InAl2P3 (space group I-4m2) / HSE06 / computed minimum vertical band gap 2.545 eV